Calculated properties

Ag2CdCu3Ga2S8 (space group P1), at 8 GPa by r²SCAN → unit-cell parameter a 6.260 Å, unit-cell parameter b 6.223 Å, unit cell dimension c 7.585 Å, calculated density 5.140 g/cm3, ⟨d$_{NN}$⟩ 2.245 Å, ⟨d$_{NN}$⟩ (Cu site, 4-fold coordination) 2.208 Å
TiRuFeAl (space group F$\bar{4}$3m, No. 216) by GGA-PBEsol → unit-cell parameter a 5.911 Å, calculated density 7.454 g/cm3, ⟨d$_{NN}$⟩ 2.560 Å